First-principles data

| crystal | symmetry | method | result |
|---|---|---|---|
| Ga3CuNi4Y2 | #115 | DFT-r2SCAN | hyperbolic bandwidth 0.00 eV; mean interband ε″ (800–2500 nm) 41 |
| ScGeSi | #63 | DFT-r2SCAN | unscreened Drude plasma energy 5.63 eV; minimum Drude plasma frequency over polarization directions 4.39 eV; energy of the lowest-lying plasmon 16.77 eV; −ε_1/ε_2 at 633 nm 0.18; percentage of solar radiation absorbed by an opaque slab 37 %; VLT (10 nm film) 24 % |